First-principles data

Crystal  Space group  System  Functional  Remark  Result
Ga₅NaS₉  P1  far pair  LDA  doubtful: it includes the strain energy of another functional's geometry  interaction energy of the pair (negative for attraction) 0.920 eV
molybdenum oxytrichloride  P2₁/c  neutral missing Cl atom (VCl) (site 2 of 3), 40-atom cell  HSE12  -  calculated widest gap near the Fermi level 2.305 eV; calculated gap between filled and empty levels 2.305 eV; net spin moment of the cell 7 μB; largest spin moment on one atom 0.763 μB
Cu4In3Bi  Pmm2  -  PBEsol  -  energy of formation 0.05 eV per atom
AgAuYCa  F4̄3m  -  r2SCAN-L  -  density of states within about 0.2 eV of the Fermi level 0.701 states/eV per atom; mean Fermi velocity 5.658 10⁵ m/s